HSE06-D3(BJ)//r2SCAN+rVV10 gives the reaction O-VCl3* + H2O → O-VCl2(OH)* + HCl (co-reactant's ligand exchange; following O-H* + VCl4 → O-VCl3* + HCl; the grafted V is bonded to one O and one OH of the surface) on α-cristobalite SiO2(101) with 4.9 single silanols per nm² (1.63 nm² cell) (remark: not checked against measurements) a reactant adsorption energy (negative if bound) of -1.04 eV, a reaction energy ΔE, separated reactants → separated products of 0.09 eV, a reaction energy ΔE, separated reactants → separated products, at the most favorable site found of -0.01 eV, a product-complex energy relative to the separated reactants (products adsorbed, not yet desorbed) of -0.40 eV and a desorption energy E_des (gaseous product) of 0.49 eV.

optB88-vdW on rev-vdW-DF2 geometries gives an ordered monolayer of the thiol C6HF5S (R-SH → RS* + H*, R = pentafluorophenyl, H* on a surface anion) on bare monoclinic HfO2(-111) (remark: not checked against measurements; a small difference, which magnifies errors; at one density or more, protons moved, so the layer isn't quite the equation's product) a differential reaction energy per molecule from 2.29 to 3.44 molecules/nm² (negative = favorable) of -1.1 eV.